Calculated properties

4H-SiC (P63mc), Pd on Si's site, in its lowest form at each charge; DD-r²SCAN (remark: not checked against measurements); relaxation volume (charge -1, Fermi level at the valence band top) 7.6 Å³; relaxation volume (charge -1, Fermi level at the conduction band bottom) 7.1 Å³; slope of the formation energy with tensile biaxial strain in the (001) plane (charge -1, Fermi level at the valence band top) -164 meV/%; slope of the formation energy with tensile strain under uniaxial stress along [100] (charge -1, Fermi level at the valence band top) -65 meV/%
baddeleyite-type HfO2, oxygen-site vacancy neighboring an interstitial hydrogen atom, in its lowest form at each charge; r2SCAN (remark: not checked against measurements); relaxation volume (charge -2, Fermi level at the valence band top) 3.9 Å³; relaxation volume (charge -2, Fermi level at the conduction band bottom) 2.2 Å³